{"formula": "Ni2TiAl", "sg": "Fm-3m", "xc": "HSE", "atomic volume [Å³ per atom]": 12.5}
{"formula": "TaIr2In", "sg": "I4/mmm", "xc": "HISS", "atomic volume [Å³ per atom]": 15.9}
{"formula": "Y2SSe2", "sg": "Immm", "xc": "r²SCAN", "atomic volume [Å³ per atom]": 27.9}
{"formula": "Hf3Cu", "sg": "P4/mmm", "xc": "GGA-PBEsol", "atomic volume [Å³ per atom]": 18.9}
{"formula": "Al6SbAs5", "sg": "Cm", "xc": "r²SCAN", "atomic volume [Å³ per atom]": 24.8}
{"formula": "CClF3", "sg": "Cmc21", "xc": "rVV10", "atomic volume [Å³ per atom]": 15.5}
{"formula": "CsAuPbTe2", "sg": "Cmme", "xc": "optB88-vdW", "atomic volume [Å³ per atom]": 41.0}
{"formula": "NiSn2Pb2", "sg": "Immm", "xc": "SOGGA11", "atomic volume [Å³ per atom]": 26.3}
{"formula": "Ga2S2Se", "sg": "Imm2", "xc": "r²SCAN", "atomic volume [Å³ per atom]": 22.9}
{"formula": "zincblende MgSe", "sg": "F-43m", "xc": "r²SCAN", "atomic volume [Å³ per atom]": 26.2}
{"formula": "Ra2LaBiO6", "sg": "C2/m", "xc": "PET-MAD-S 1.6 (machine-learned potential)", "atomic volume [Å³ per atom]": 17.7}
{"formula": "LiMgP", "sg": "P63mc", "xc": "GGA-PBEsol", "atomic volume [Å³ per atom]": 17.8}
{"formula": "YSeCl", "sg": "F-43m", "xc": "GGA-PBEsol", "atomic volume [Å³ per atom]": 24.8}
{"formula": "Sn4PbS2Se3", "sg": "Imm2", "xc": "r²SCAN", "atomic volume [Å³ per atom]": 27.1}
{"formula": "V2Ru3Cu", "sg": "P4/mmm", "xc": "r2SCAN+rVV10", "atomic volume [Å³ per atom]": 13.1}
{"formula": "NaBrF2", "sg": "P63/mmc", "case": "-0.5% uniaxial strain along [0001]", "xc": "BEEF-vdW", "atomic volume [Å³ per atom]": 19.5}
{"formula": "NaICl2", "sg": "P63/mmc", "xc": "GAM", "atomic volume [Å³ per atom]": 33.5}
{"formula": "CsLi2F3", "sg": "I4/mmm", "xc": "HSE", "atomic volume [Å³ per atom]": 13.7}
{"formula": "Cu2ZnSiS2Te2", "sg": "C2", "xc": "HSE", "atomic volume [Å³ per atom]": 22.2}
{"formula": "NaLi3H4", "sg": "Pm-3m", "xc": "DFT-LDA", "atomic volume [Å³ per atom]": 9.1}
{"formula": "Cs2AuAs", "sg": "Cmcm", "case": "at 4 GPa", "xc": "r²SCAN", "atomic volume [Å³ per atom]": 31.6}
{"formula": "BaAuGa3", "sg": "I4mm", "xc": "PET-MAD-S 1.6 (machine-learned potential)", "atomic volume [Å³ per atom]": 22.7}
{"formula": "Co2Sn3Pb", "sg": "Fmm2", "case": "at 4 GPa", "xc": "PET-OMat-S (machine-learned potential)", "atomic volume [Å³ per atom]": 18.5}
{"formula": "Li2ThGeSeS3", "sg": "Pm", "xc": "r²SCAN", "atomic volume [Å³ per atom]": 22.2}